Calculated properties

Crystal & Space group & Case & Theory & Remark & Result \\
\hline
Be$_2$Os & P6$_3$/mmc, #194 & - & PW91 & - & mean density of states in a window of roughly ±0.4 eV centred on E$_F$ 0.513 states/eV per atom \\
Si3C2Ge & P3m1 & - & PBEsol & - & mean density of states in a window of roughly ±0.4 eV centred on E$_F$ 0.141 states/eV per atom \\
Mo$_2$NbS$_8$W & Imm2, #44 & (010) plane strained biaxially by -1.5% & r²SCAN & doubtful & mean density of states in a window of roughly ±0.4 eV centred on E$_F$ 0.225 states/eV per atom \\
MoS$_8$Ta$_2$W & P3m1, #156 & (0001) plane strained biaxially by -1.5%, remaining dimensions unchanged & PBE+D3(BJ) & - & mean density of states in a window of roughly ±0.4 eV centred on E$_F$ 0.314 states/eV per atom; energy difference ΔE with respect to the unstrained lattice 7.684 meV/atom; mean biaxial stress (tension positive) -4.433 GPa \\
Ni$_3$O$_4$ & Fd$\bar{3}$m, #227 & strained +3.6% in shear between [001] and [110] & PBEsol & - & mean density of states in a window of roughly ±0.4 eV centred on E$_F$ 0.633 states/eV per atom; energy difference ΔE with respect to the unstrained lattice 2.445 meV/atom; shear stress 2.385 GPa \\
B$_8$HfMoZr$_2$ & Pmmm, #47 & - & PBE & - & mean density of states in a window of roughly ±0.4 eV centred on E$_F$ 0.246 states/eV per atom \\
O$_4$TaV & P$\bar{4}$2$_1$m, #113 & - & PBEsol & - & mean density of states in a window of roughly ±0.4 eV centred on E$_F$ 0.340 states/eV per atom; near-E$_F$ spin polarization 92.81 %; largest on-site spin moment 1.726 μ_B \\
orthorhombic silver(II) fluoride & - & - & LDA & - & mean density of states in a window of roughly ±0.4 eV centred on E$_F$ 0.594 states/eV per atom \\